Calculations on Cd_Hf in m-HfO₂ (lowest formation energy configuration for each q) with DFT (r2SCAN) (remark: not checked against measurements) yield a relaxation volume (charge -2, Fermi level at the valence band top) of 9.0 Å³, a relaxation volume (charge -2, Fermi level at the conduction band bottom) of 7.3 Å³, a slope of the formation energy with tensile biaxial strain in the (001) plane (charge -2, Fermi level at the valence band top) of -189 meV/% and a slope of the formation energy with tensile strain under uniaxial stress along [100] (charge -2, Fermi level at the valence band top) of -120 meV/%.
Calculations on Al on Si's site next to interstitial Ni in diamond cubic Si (space group Fd-3m) (in its lowest form at each charge) with DD-r2SCAN yield a relaxation volume (charge 0) of 11.0 Å³, a slope of the formation energy with tensile biaxial strain in the (001) plane (charge 0, minimum over orientations) of -102 meV/%, a slope of the formation energy with tensile biaxial strain in the (001) plane (charge 0, maximum over orientations) of -54 meV/%, a slope of the formation energy with tensile strain under uniaxial stress along [110] (charge 0, minimum over orientations) of -60 meV/% and a slope of the formation energy with tensile strain under uniaxial stress along [110] (charge 0, maximum over orientations) of 12 meV/%.
With DFT (r2SCAN), we obtain for Zn on Al's site in NiAl (space group Pm-3m) a relaxation volume (216-site supercell) of -0.3 Å³, a distance from the defect atom to the nearest Ni atom of 2.50 Å and a Bader charge of the Zn defect atom of 0.15 e.
With hybrid DFT (HSE06), we obtain for F on O's site next to interstitial H in HfZrO4 (space group Pc) (an ordered alloy, in its lowest form at each charge) (remark: the pair may not be bound; not checked against measurements) a relaxation volume (charge +2, Fermi level at the valence band top) of 3.2 Å³, a relaxation volume (charge +2, Fermi level at the conduction band bottom) of 6.7 Å³, a slope of the formation energy with tensile biaxial strain in the (001) plane (charge +2, Fermi level at the valence band top) of -57 meV/% and a slope of the formation energy with tensile strain under uniaxial stress along [100] (charge +2, Fermi level at the valence band top) of -63 meV/%.
Calculations on the O_N–C_N center in zinc-blende BN (lowest formation energy configuration for each q) with hybrid DFT (HSE06) (remark: not checked against measurements) yield a relaxation volume (charge 0) of 2.2 Å³, a slope of the formation energy with tensile biaxial strain in the (001) plane (charge 0, minimum over orientations) of -89 meV/%, a slope of the formation energy with tensile biaxial strain in the (001) plane (charge 0, maximum over orientations) of -82 meV/%, a slope of the formation energy with tensile strain under uniaxial stress along [110] (charge 0, minimum over orientations) of -51 meV/% and a slope of the formation energy with tensile strain under uniaxial stress along [110] (charge 0, maximum over orientations) of -37 meV/%.
With DD-r2SCAN, we obtain for N_O in monoclinic Ga₂O₃ (lowest formation energy configuration for each q) (remark: not checked against measurements) a relaxation volume (charge 0) of 2.2 Å³.
Calculations on Sc on Si's site in 4H-SiC (space group P63mc) (in its lowest form at each charge) with hybrid DFT (HSE06) (remark: not checked against measurements) yield a relaxation volume (charge 0) of 9.2 Å³, a slope of the formation energy with tensile biaxial strain in the (001) plane (charge 0) of -282 meV/%, a slope of the formation energy with tensile strain under uniaxial stress along [100] (charge 0, minimum over orientations) of -118 meV/% and a slope of the formation energy with tensile strain under uniaxial stress along [100] (charge 0, maximum over orientations) of -108 meV/%.
With DFT (r2SCAN), we obtain for C at a vacancy trap on the Pt sublattice of PtAl₂ (space group Fm3̄m) (carbon with 8 Al in its first coordination shell) (remark: rough, from a coarse k-mesh) a relaxation volume of -14.8 Å³.